{"compound": "H-terminated Si(110) (one H per surface Si) after addition of 0.8 HF per nm²", "system": "recoil ejection of F from the surface, 1.25 nm² slab at 0 K, outermost F launched along the outward normal, 1 bond to substrate Si", "method": "RPBE on r²SCAN geometries", "remark": "the same calculation in r2SCAN missed its lab check on differences between elements' cohesive energies", "E_removal (neutral F to infinite separation, unrelaxed) [eV]": 5.83}
{"compound": "originally bare monoclinic HfO2(-111) on which O has been replaced by 2 Br at 3.1 per nm²", "system": "recoil ejection of HfBr2 from the surface, whole HfBr2 group kicked away from the surface along its normal, ligands shared with neighbours included, 4 Hf-O and 3 Br-Hf surface bonds, Hf 2.50 Å below the topmost atom, 1.31 nm² slab cell at 0 K", "method": "RPBE on r²SCAN geometries", "remark": "not checked against measurements", "E_removal (neutral HfBr2 to infinite separation, unrelaxed) [eV]": 15.91}